Computed values

Calculations on the gas-phase dissociation Ge(NMe2)3 → Ge(NMe2)2 + NMe2 with r²SCAN-D4//ωB97X-D3(BJ) (remark: not checked against measurements) yield a bond dissociation energy at 0 K of 1.04 eV.
With rev-vdW-DF2, we obtain for a bilayer van der Waals heterostructure of SnS2 on H-MoTe2 in the antiparallel AbA BaC configuration (sites lettered from the bottom, anions in capitals, strained to a common lattice) (remark: not checked against measurements; rough, as the gap is nearly or fully closed) an absolute VBM position (referenced to the vacuum above) of -5.419 eV and a CB edge position vs. top vacuum level of -5.340 eV.
Calculations on H migration by the interstitial mechanism in Ti (P63/mmc) (no tunneling, direction unspecified) with r²SCAN + harmonic transition-state theory (remark: this method missed its lab check on activation energies) yield a diffusion isotope effect DD/DH (T = 100 °C) of 1.06, a diffusion isotope effect DD/DH (T = 400 °C) of 0.83 and a diffusion isotope effect DD/DH (T = 800 °C) of 0.75.
With HISS, we obtain for a Si dangling bond (backed by two Si and one O) near the interface of SiO2 on Si(001) (1.2 Å into the Si from interface 1, total charge 0, reaction: Si• + HF → Si-F + H) (remark: one path at one site in one model; the released atom ends up bonded, not free; not checked against measurements) an Ea (forward) of 1.06 eV, a backward barrier of 2.07 eV and an energy difference between final and initial states, E_f − Ei of -1.01 eV.